Simulation summary

* HgZn4S3Te2 (Imm2): DFT-PBEsol (remark: doubtful: the gap is so narrow that the bands may be inverted) CBM effective mass 0.08 m0
* MgSnTe₂ (P3m1): WC (remark: doubtful) CBM effective mass 0.34 m0
* BaCa₃Se₄ (P4/mmm): DFT-r2SCAN CBM effective mass 0.42 m0
* Al₃AsSb₂ (P3m1): MGGAC CBM effective mass 0.20 m0
* Mg₂HgZn₃S₆ (P3m1): HSEsol CBM effective mass 0.21 m0
* Sc₂O₂ClI (P4mm): DFT-PBEsol CBM effective mass 2.65 m0
* Hf₃PtS₃Se₅ (P3m1): DFT-r2SCAN CBM effective mass 0.58 m0
* InFeF₆ (P1̄): DFT-PBEsol (remark: doubtful) CBM effective mass 6.74 m0
* Cu₂CaSiSe₄ (I4̄2m): optB88-vdW CBM effective mass 0.15 m0
* InGa₂P₂As (Cm): DFT-HSE06 CBM effective mass 0.09 m0
* CdTlP₃O₆ (R3): DFT-r2SCAN CBM effective mass 0.91 m0
* AgLi₄NBr₂ (R3̄m): DFT-PBEsol CBM effective mass 0.24 m0
* CsCaTlF₄ (I4mm): DFT-r2SCAN CBM effective mass 0.77 m0
* HgPbSe2 (Pmc21): AM05 CBM effective mass 0.48 m0
* half-Heusler HfPtGe (F4̄3m): optB88-vdW CBM effective mass 0.20 m0
* RbKCdO2 (I4mm): DFT-r2SCAN CBM effective mass 0.71 m0
* LiCaTeI (R3m): mTASK (remark: doubtful) CBM effective mass 2.11 m0
* PbSbO₂I (Cmcm): DFT-r2SCAN (remark: doubtful: two programs disagree under PBEsol) CBM effective mass 0.36 m0
* KLiCdO₂ (P3m1): DFT-r2SCAN CBM effective mass 0.34 m0
* Ba6ZrSe6S2 (I4/mmm): DFT-PBEsol CBM effective mass 0.57 m0
* LiAg2Ga3O6 (C2/m): DFT-HSE06 CBM effective mass 0.42 m0
* Cs₂RbInI₄ (P2/m): mBEEF (remark: doubtful) CBM effective mass 0.69 m0
* I₃F (Cmc2₁): sX-LDA CBM effective mass 0.35 m0
* Ag₂LaYSe₄ (P2/m): LDA (VWN) CBM effective mass 0.17 m0